DFT results

When BaMnSb2O8 (C2/m, No. 12) (magnetic configuration: parallel) is calculated with DFT-HSE06, the net magnetic moment is 0.2 μB per atom.
We ran revTPSS on potassium oxopentachloromolybdate(V) (K2MoOCl5) (I4mm, No. 107) (uniaxial strain ε = -1% along [100]) and found that its net magnetic moment is 0.1 μB per atom.
We ran PBEsol+U on the rubidium manganese chloride Rb2MnCl6 (Fm-3m, No. 225) (spin arrangement: tetrahedral) and found that its net magnetic moment is 0.0 μB per atom.
When B2 CoFe (Pm-3m, No. 221) (+3% (110) biaxial strain) is calculated with DFT-PBEsol, the net magnetic moment is 2.3 μB per atom. Experimentally, unstrained CoFe (ordered CsCl type, Pm-3m) has a saturation moment per atom of 2.5 μB (298 K, atomically ordered, approximate value).
When the strontium iron aluminum selenide SrFeAlSe4 (P4/nbm, No. 125) (P = 2 GPa) is calculated with rSCAN, the net magnetic moment is 0.7 μB per atom.
When NpCuPO (P4/nmm, No. 129) (uniaxial strain ε = +1.6% along [001]) is calculated with DFT-PBEsol, the net magnetic moment is 0.8 μB per atom.
When the barium iridium platinum oxide BaIrPtO6 (P312, No. 149) (+0.5% (0001) biaxial strain) is calculated with r2SCAN+SOC, the net magnetic moment is 0.3 μB per atom.
We ran DFT-PBEsol on MgCo2 intermetallic (Fd-3m, No. 227) (magnetic configuration: parallel) and found that its net magnetic moment is 0.9 μB per atom.
When the manganese actinium oxide MnAc2O4 (I4/mmm, No. 139) is calculated with r2SCAN+SOC, the net magnetic moment is 0.7 μB per atom.
When CaCrF5 (Immm) is calculated with DFT-r2SCAN, the net magnetic moment is 0.0 μB per atom.
We ran GAM on the lead yttrium iron oxide Pb2YFe3O8 (P4/mmm, No. 123) (using the Ba2YFe3O8 cell parameters) and found that its net magnetic moment is 1.0 μB per atom.
We ran DFT-r2SCAN on Fe5Pt2PdNi2 intermetallic (P4/mmm, No. 123) and found that its net magnetic moment is 1.7 μB per atom.
When the vanadium manganese germanide VMn2Ge (P4/mmm, No. 123) (+2.4% (100) biaxial strain) is calculated with AM05, the net magnetic moment is 0.2 μB per atom.
When plutonium diselenide (PuSe2) (P4/nmm, No. 129) ((001)-plane biaxial strain: +1.5%, cell clamped out of plane) is calculated with optB86b-vdW, the net magnetic moment is 1.6 μB per atom.
We ran DFT-HSE06 on Sr3LaTa2Fe2O12 (P1) (spins alternating (001) planes) and found that its net magnetic moment is 0.0 μB per atom.
When HfFe2Al intermetallic (Fm-3m, No. 225) (uniaxial strain ε = +2% along [110]) is calculated with DFT-r2SCAN, the net magnetic moment is 0.9 μB per atom.